Simulation summary

| Compound | System | Method | Remark | Result |
|---|---|---|---|---|
| fully H-covered 4H-SiC(0001) with one adatom on each top Si site | methoxo(methyl)bis(methylcyclopentadienyl)hafnium adsorbed, surface cell area 0.98 nm² | transition-state theory on r2SCAN+rVV10 | not checked against measurements; on the hexagonally stacked one of this polytype's two terraces | log10 of the rate constant of molecular desorption in s⁻¹ (150 °C) 12.0 |
| germanium (100) surface, 2×1 dimer reconstruction, with one hydrogen atom on each dimer atom | reaction B2H6 → B2H5* + H* (with further changes of bonds), 1.28 nm² supercell, gas pressure 10 Pa | transition-state theory on r2SCAN+rVV10 | this method missed its lab check on sticking probabilities; a lower path may exist; other bonds change too; the product can fall back, so it assumes a further step that takes 1 s; with estimated vibrations | log10 of the net rate per site in s⁻¹, ignoring competing reactions (150 °C) -32.4; log10 of the net rate per site in s⁻¹, ignoring competing reactions (250 °C) -27.1; log10 of the net rate per site in s⁻¹, ignoring competing reactions (350 °C) -24.6; log10 of the net rate per site in s⁻¹, ignoring competing reactions (450 °C) -22.8 |
| clean (111) surface of copper | reaction [C4H10O3Si]H* + Ru(EtCp)2 → [C4H10O3Si]Ru(EtCp)* + EtCpH (Ru(EtCp)2 = bis(ethylcyclopentadienyl)ruthenium) at a full inhibitor layer of butyltrihydroxysilane (bound by Si(nBu)(OH)3 → SiC4H11O3* + ½ H2; 5.4 per nm²), less one molecule per cell,, 1.48 nm² supercell, gas pressure 10 Pa | transition-state theory on r2SCAN+rVV10 | not checked against measurements; from a constrained structure, not a true saddle; the final products' energy is unknown; the reference layer relaxed to a lower form; with estimated vibrations | log10 of the net rate per site in s⁻¹, ignoring competing reactions (150 °C) -49.0; log10 of the net rate per site in s⁻¹, ignoring competing reactions (250 °C) -39.8; log10 of the net rate per site in s⁻¹, ignoring competing reactions (350 °C) -33.4 |
| clean (110) surface of tungsten | MoO2Br2 adsorbed on a full inhibitor layer of butanethiol (bound by BuSH → C4H9S* + ½ H2; 6.1 per nm²), less one molecule per cell,, surface cell area 1.48 nm² | r2SCAN+rVV10 | it binds more strongly between the inhibitors; the adsorbed precursor is ionized, so this holds only at about one per cell; the reference layer relaxed to a lower form | shortest distance from the molecule's Mo to an inhibitor's H 2.87 Å; height of the precursor's Mo above the undisturbed layer's top heavy atom 0.8 Å; net Bader charge of the adsorbed molecule -0.58 e |
| Si(100)-(2×1), with one NH2 and one H on each dimer, and every NH2 on the same side of the row | tetrakis(dimethylamido)hafnium adsorbed on a full inhibitor layer of butanethiol (bound by BuSH + NH2* → C4H9S* + NH3; 3.4 per nm²), 1.18 nm² cell | HSE06-D3(BJ)//r2SCAN+rVV10 | not checked against measurements | molecular adsorption energy (negative if bound) -0.69 eV |
| clean (111) surface of iridium | reaction [C4H9S]* + MoO2Cl2 → Cl* + [C4H9S]MoO2Cl at a full inhibitor layer of butanethiol (bound by BuSH → C4H9S* + ½ H2; 5.7 per nm²), less one molecule per cell,, 1.59 nm² supercell, gas pressure 10 Pa | transition-state theory on optB88-vdW//r2SCAN+rVV10 | not checked against measurements; from a constrained structure, not a true saddle; the adsorbed precursor is ionized, so this holds only at about one per cell; the products lie above the transition state; the top may be a constrained point on the way into the layer; with estimated vibrations | log10 of the rate constant of the reaction from the adsorbed state in s⁻¹ (400 °C) 8.3 |
| bare TiC(100) | reaction Mo(CO)6 → Mo(CO)5* + CO*, 1.21 nm² cell | r2SCAN+rVV10 | not checked against measurements | reaction energy (from the separated reactants to the adsorbed products, with the surface annealed) -1.77 eV |
| amorphous SiO2 film surface with an areal OH density of 4.1/nm² | reaction Mo(MeCp)(CO)2(NO) → Mo(MeCp)(CO)(NO)* + CO (Mo(MeCp)(CO)2(NO) = dicarbonyl(methylcyclopentadienyl)(nitrosyl)molybdenum) at a full inhibitor layer of bis(dimethylamino)dimethylsilane (bound by SiMe2(NMe2)2 + H* → SiC4H12N* + C2H7N; 2.1 per nm²), 1.45 nm² supercell, gas pressure 10 Pa | transition-state theory on r2SCAN+rVV10 | not checked against measurements; an unconfirmed saddle; one patch of a glass that a learned potential made; the slab has a lower form; with estimated vibrations | log10 of the prefactor of the reaction from the adsorbed state in s⁻¹ (250 °C) 12.0; log10 of the rate constant of the reaction from the adsorbed state in s⁻¹ (250 °C) -8.3 |
| amorphous HfO2 film surface with an areal OH density of 6.7/nm² | reaction [C6H4FN]H* + Hf(NMe2)4 → [C6H4FN]Hf(NMe2)3* + HNMe2 (Hf(NMe2)4 = tetrakis(dimethylamido)hafnium) at a full inhibitor layer of FC6H4NH2 (bound by FC6H4NH2 + OH* → C6H5NF* + H2O; 3.3 per nm²), surface cell area 1.19 nm² | HSE06-D3(BJ)//r2SCAN+rVV10 | not checked against measurements; one patch of a glass that a learned potential made; other bonds change too | reaction energy (from the separated reactants to the adsorbed products) 0.39 eV; reaction energy (from the separated reactants to the separated products) 0.25 eV |
| amorphous Al2O3 film surface with an areal OH density of 7.2/nm² | reaction O-H* + MoO2Cl2 → O-MoO2Cl* + HCl at a full inhibitor layer of pinacolborane (bound by HBpin + H* → BC6H12O2* + H2; 2.7 per nm²), surface cell area 1.11 nm² | r2SCAN+rVV10 | not checked against measurements; from a constrained structure, not a true saddle; one patch of a glass that a learned potential made; the slab has a lower form | transition-state energy (relative to the separated reactants) 0.31 eV; activation barrier (from the adsorbed state) 0.92 eV |
| Si0.5Ge0.5(100)-2×1 surface with one hydrogen atom bonded to each end of every dimer | reaction Ge-H* + GeCl4 → Ge-Cl* + GeHCl3, 1.22 nm² supercell, gas pressure 10 Pa | transition-state theory on HSE06-D3(BJ)//r2SCAN+rVV10 | r2SCAN+rVV10 missed its lab check on sticking probabilities; a lower path may exist; one random arrangement of the alloy | Arrhenius activation energy of the reaction from the adsorbed state (250 °C) 1.18 eV; log10 of the rate constant of the reaction from the adsorbed state in s⁻¹ (250 °C) 1.0; log10 of the reverse rate constant in s⁻¹ (250 °C) -1.3; log10 of the reaction probability per collision (250 °C) -10.8 |
| clean (0001) surface of ruthenium | reaction [C8H17S]* + HfCl4 → Cl* + [C8H17S]HfCl3 at a full inhibitor layer of 1-octanethiol (bound by OctSH → C8H17S* + ½ H2; 5.7 per nm²), surface cell area 1.57 nm² | rev-vdW-DF2//r2SCAN+rVV10 | not checked against measurements; the top may be a constrained point on the way into the layer | transition-state energy (relative to the separated reactants) 3.11 eV |
| clean (110) surface of molybdenum | reaction Ru(cymene)(chd) → Ru(cymene)* + chd* (Ru(cymene)(chd) = (1,3-cyclohexadiene)(p-cymene)ruthenium), 1.12 nm² supercell, gas pressure 10 Pa | transition-state theory on optB88-vdW//r2SCAN+rVV10 | r2SCAN+rVV10 missed its lab check on sticking probabilities; a higher saddle may lie on the way; crowded by its periodic images; the adsorbed molecule has a nearly broken bond; the product can fall back, so it assumes a further step that takes 1 s; with estimated vibrations | log10 of the net rate per site in s⁻¹, ignoring competing reactions (150 °C) -12.0; log10 of the net rate per site in s⁻¹, ignoring competing reactions (250 °C) -7.3; log10 of the net rate per site in s⁻¹, ignoring competing reactions (350 °C) -4.4; log10 of the net rate per site in s⁻¹, ignoring competing reactions (450 °C) -3.6 |
| a-MoO3 with 4.1 OH/nm² (Mo native oxide model) | MoO2Cl2 adsorbed on a full inhibitor layer of pyridine (bound by pyridine → C5H4N* + H*; 2.0 per nm²), less one molecule per cell,, surface cell area 1.46 nm² | HSE06-D3(BJ)//r2SCAN+rVV10 | not checked against measurements; a better pose may have been missed; its electronic state is in doubt; one patch of a glass that a learned potential made | molecular adsorption energy (negative if bound) -1.13 eV |
| bare TiN(100) surface | reaction Ru(tmm)(CO)3 → Ru(tmm)(CO)2* + CO* (Ru(tmm)(CO)3 = tricarbonyl(trimethylenemethane)ruthenium) at a full inhibitor layer of acetone (bound by acetone → C3H5O* + ½ H2; 3.4 per nm²), surface cell area 1.78 nm² | r2SCAN+rVV10 | not checked against measurements; its electronic state is in doubt; other bonds change too | reaction energy (from the separated reactants to the adsorbed products) 0.51 eV |
| wurtzite-phase ZnO(0001) hydroxylated to a coverage of 5.6 bridge-bonded OH per nm² | reaction O-H* + Ru(EtCp)2 → O-Ru(EtCp)* + EtCpH (Ru(EtCp)2 = bis(ethylcyclopentadienyl)ruthenium) at a full inhibitor layer of (dimethylamino)trimethylsilane (bound by SiMe3(NMe2) + H* → SiC3H9* + C2H7N; 2.8 per nm²), less one molecule per cell,, surface cell area 1.44 nm² | rev-vdW-DF2//r2SCAN+rVV10 | not checked against measurements; an unconfirmed saddle; the polar slab has an unscreened field | transition-state energy (relative to the separated reactants) 1.64 eV; activation barrier (from the adsorbed state) 2.48 eV; shift of the transition-state energy by the inhibitor (inhibited less uninhibited surface, each at its best site) 0.62 eV |